Calculated properties

vdW-DF-cx predicts that CoNi2Au6Ga6 [R3] has a density of states within about 0.4 eV of the Fermi level of 0.496 states/eV per atom.
optB86b-vdW gives Sc2SbBi [Pbcm, no. 57] a density of states within about 0.4 eV of the Fermi level of 0.298 states/eV per atom.
HSE06 hybrid DFT gives a substitutional vanadium impurity at the Sc site (next to 3 Se) in Sc7Co2Se2 [Imm2, no. 44] (site fraction 1/21) a density of states within about 0.4 eV of the Fermi level of 0.400 states/eV per atom, a spin polarisation near the Fermi level of -1.92 %, a net spin moment of the cell of 0.339 μB and a largest spin moment on one atom of 2.627 μB.
DFT-LDA gives Co4Pt5Cu [P4/mmm] a density of states within about 0.4 eV of the Fermi level of 1.181 states/eV per atom, a spin polarisation near the Fermi level of -45.52 % and a largest spin moment on one atom of 1.816 μB.
r2SCAN meta-GGA predicts that a neutral Pt-on-Al antisite defect in Ta2PtAl3 [R-3m, no. 166] (periodic cell with 24 atoms) has a density of states within about 0.4 eV of the Fermi level of 0.513 states/eV per atom.
HSE06 hybrid DFT predicts that a neutral O interstitial in Y2Fe3Al [R-3m] (24-atom cell) has a density of states within about 0.4 eV of the Fermi level of 0.502 states/eV per atom, a spin polarisation near the Fermi level of -18.92 %, a net spin moment of the cell of 28.18 μB and a largest spin moment on one atom of 3.038 μB.
r2SCAN+SOC gives Cd substituting for Zn (site 1 of 2) in Zn [R-3m] (8.33% Cd) (remark: doubtful: the result may owe much to the strain of another method's geometry) a density of states within about 0.4 eV of the Fermi level of 0.192 states/eV per atom.
DFT-LDA predicts that a substitutional Hg impurity at the In site in L12 Ag3In (site fraction 1/8) (remark: doubtful) has a density of states within about 0.4 eV of the Fermi level of 0.319 states/eV per atom.
DFT-LDA gives Y8Si3PTe4 [R-3m, no. 166] a density of states within about 0.4 eV of the Fermi level of 0.237 states/eV per atom.
DFT (PBEsol) predicts that Mg2Zr2Cd [I4/mmm] has a density of states within about 0.4 eV of the Fermi level of 0.857 states/eV per atom.
SOGGA predicts that Zr3W3Al2C4 [P3m1] has a density of states within about 0.4 eV of the Fermi level of 0.429 states/eV per atom.
PBEsol+SOC predicts that AlB2 [P6/mmm, no. 191] has a density of states within about 0.4 eV of the Fermi level of 0.110 states/eV per atom.
DFT-LDA gives Pt3Cu2Al10 [I4/mmm] a density of states within about 0.4 eV of the Fermi level of 0.358 states/eV per atom.
rev-vdW-DF2 predicts that Pb substituting for Ag in AgInSn2 [P4/mmm] (1 in 9) has a density of states within about 0.4 eV of the Fermi level of 0.409 states/eV per atom.
vdW-DF3-opt2 predicts that HfZrTi2Cu4Si8 [I4mm, no. 107] has a density of states within about 0.4 eV of the Fermi level of 0.408 states/eV per atom.
DFT (PBEsol) gives a neutral missing Zn atom (site 3 of 3) in Sr4AuZn3 [Pmm2, no. 25] (periodic cell with 32 atoms) a density of states within about 0.4 eV of the Fermi level of 0.797 states/eV per atom.
r2SCAN+SOC gives a substitutional W impurity at the Sc site in ScZrN2 [P4/mmm, no. 123] (dopant: W, 25%) a density of states within about 0.4 eV of the Fermi level of 0.286 states/eV per atom.
rev-vdW-DF2 predicts that a neutral Hf-on-Nb antisite defect (next to 4 C and 2 N) in Hf4Nb2C3N3 [P2/m, no. 10] (periodic cell with 24 atoms) has a density of states within about 0.4 eV of the Fermi level of 0.287 states/eV per atom.
DFT-LDA predicts that a substitutional Sb impurity at the Sn site (site 4 of 4) in Au2InSn3 [P-6m2, no. 187] (site fraction 1/18) has a density of states within about 0.4 eV of the Fermi level of 0.440 states/eV per atom.
DFT (PBEsol) gives a substitutional Re impurity at the Fe site in DyFe4Cu3O12 [Im-3, no. 204] (site fraction 1/8) a density of states within about 0.4 eV of the Fermi level of 0.821 states/eV per atom, a spin polarisation near the Fermi level of -45.34 % and a largest spin moment on one atom of 4.836 μB.
DFT-LDA gives a substitutional Ti impurity at the Fe site (12-fold site) in Fe5Al8 [I-43m, no. 217] (site fraction 1/10) a density of states within about 0.4 eV of the Fermi level of 0.671 states/eV per atom, a spin polarisation near the Fermi level of -39.41 %, a net spin moment of the cell of 9.994 μB and a largest spin moment on one atom of 1.570 μB.
r2SCAN meta-GGA predicts that a substitutional Lu impurity at the La site in LiLaSn2 [Cmcm, no. 63] (dopant: Lu, 12.5%) has a density of states within about 0.4 eV of the Fermi level of 0.281 states/eV per atom.
MS1 gives neutral H in an interstitial position in Ni6InSb [P-6m2, no. 187] (periodic cell with 24 atoms) a density of states within about 0.4 eV of the Fermi level of 0.813 states/eV per atom.
r2SCAN meta-GGA predicts that NiAs-type AuSn has a density of states within about 0.4 eV of the Fermi level of 0.326 states/eV per atom.